{"compound": "negatively charged NV center in diamond", "method": "PBE (216 sites)", "D value [MHz]": 2320, "E (ZFS) [MHz]": 0.196, "isotropic part of the ¹³C hyperfine tensor at C1 [MHz]": 119, "b(¹³C) at C1 [MHz]": 26.3}